1. Pd4In3 (space group R-3, #148): r2SCAN meta-GGA rigidity modulus 20 GPa, elastic modulus (E) 58 GPa
2. Cu4CdZnSi2S8 (space group P-42m): r2SCAN meta-GGA rigidity modulus 34 GPa, elastic modulus (E) 91 GPa
3. Ba4Pd3Cu (space group Pmm2, #25): r2SCAN meta-GGA rigidity modulus 14 GPa, elastic modulus (E) 35 GPa
4. Zr2RuOs (space group Fm-3m, #225): r2SCAN meta-GGA rigidity modulus 100 GPa, elastic modulus (E) 257 GPa
5. Mn2Fe3Ge (space group P63/mmc): r2SCAN meta-GGA rigidity modulus 77 GPa, elastic modulus (E) 191 GPa
6. NiMnP2O7 (space group C2, #5): r²SCAN+U rigidity modulus 58 GPa, elastic modulus (E) 152 GPa
7. PtS (space group P42/m): r²SCAN+rVV10 rigidity modulus 55 GPa, elastic modulus (E) 150 GPa
8. V3GaN (space group Cmcm, #63), spin polarisation off: r2SCAN meta-GGA rigidity modulus 87.6 GPa, elastic modulus (E) 230 GPa